Calculations on LaNi2In2 [C2/m] with r²SCAN yield a colour CIELAB (L*) of 76, a colour CIELAB (a*) of 0.00, a colour CIELAB (b*) of 2 and a colour CIELAB (C*) of 2.

Calculations on Y₂MnSi₂ [#12] with r²SCAN yield an electrons per atom (filled shells, Y 4d) of 2.2, a band centre from the Fermi level (filled shells, Y 4d) of -2.29 eV, an electrons per atom (filled shells, Mn 3d) of 5.6, a band centre from the Fermi level (filled shells, Mn 3d) of -3.02 eV, an electrons per atom (filled shells, Si 3p) of 3.2 and a band centre from the Fermi level (filled shells, Si 3p) of -2.89 eV.

Calculations on O′3-type Na₃Co₂SbO₆ with r²SCAN+U yield a field gradient Vzz (Co) of 10.1 ×10²¹ V/m², a field gradient's asymmetry (Co) of 0.07, a quadrupole coupling size (Co) of 103 MHz, a highest NQR line (Co) of 22.1 MHz, a field gradient Vzz (Sb) of 2.81 ×10²¹ V/m² and a field gradient's asymmetry (Sb) of 0.37.

With r²SCAN + spin-orbit coupling, we obtain for CaPbSn₂Cl₈ [#2] a valence spin splitting of 0.00 meV, a valence spin splitting coefficient α of 0.00 eV Å, a conduction spin splitting of 0.00 meV and a conduction spin splitting coefficient α of 0.00 eV Å.

With r²SCAN, we obtain for TiFe2P2 [P-3m1] a colour CIELAB (L*) of 76, a colour CIELAB (a*) of 0.00, a colour CIELAB (b*) of 1 and a colour CIELAB (C*) of 1.

With r²SCAN, we obtain for SrZn₃Al₄ [#123] an interband ε2 (3 eV) of 21 and an interband ε2 (5 eV) of 3.4.

With r²SCAN+rVV10, we obtain for Al₂GeTe [#122] an electron mass (in the ab plane) of 0.33 m_e and an electron mass (along c) of 0.56 m_e.

Calculations on Ca₂LaBi₅ [#139] with r²SCAN+rVV10 yield a states at the Fermi level per eV per atom of its element (Ca 3d) of 0.19, a states at the Fermi level per eV per atom of its element (La 5d) of 0.50, a states at the Fermi level per eV per atom of its element (La 4f) of 0.18, a states at the Fermi level per eV per atom of its element (Bi 6s) of 0.026 and a states at the Fermi level per eV per atom of its element (Bi 6p) of 0.53.

Calculations on NdCoSb₂ [#129] with r²SCAN (remark: 4f moments left out) yield a log moment slope with log volume of 1.14 and a hydrostatic bulk modulus of 73.0 GPa.

With r²SCAN, we obtain for CaCoSi2 [Cmcm] a mean Bader charge (Ca) of 1.35 e, a mean Bader charge (Co) of -1.01 e and a mean Bader charge (Si) of -0.17 e.

With r²SCAN+rVV10, we obtain for Rb₂TcBrCl₅ [#107] a mean electron mass of 2.60 electron masses.

With r²SCAN, we obtain for LaMg₂Cu₉ [#194] a states at the Fermi level per eV per atom of its element (La 5d) of 0.98, a states at the Fermi level per eV per atom of its element (La 4f) of 0.097 and a states at the Fermi level per eV per atom of its element (Cu 3d) of 0.10.

Calculations on Ba₂Pd₂Bi [#71] with r²SCAN+rVV10 yield a mean interband ε2 from 800 to 2500 nm of 14.

Calculations on Pd₁₄CuAg [#38] with r²SCAN yield an electrons per atom (filled shells, Pd 4d) of 9.3, a band centre from the Fermi level (filled shells, Pd 4d) of -2.50 eV, an electrons per atom (filled shells, Cu 3d) of 9.8, a band centre from the Fermi level (filled shells, Cu 3d) of -1.82 eV, an electrons per atom (filled shells, Ag 4d) of 9.8 and a band centre from the Fermi level (filled shells, Ag 4d) of -4.29 eV.

With r²SCAN+rVV10, we obtain for Pb4TeBr6 [Cm] an electrons per atom (filled shells, Pb 6s) of 2.0, a band centre from the valence band top (filled shells, Pb 6s) of -7.19 eV, an electrons per atom (filled shells, Pb 6p) of 1.5, an electrons per atom (filled shells, Te 5s) of 1.8, a band centre from the valence band top (filled shells, Te 5s) of -9.71 eV and an electrons per atom (filled shells, Te 5p) of 4.4.

Calculations on Ba₄RhPd [#14] with r²SCAN yield a net moment of 0.10 μB per atom.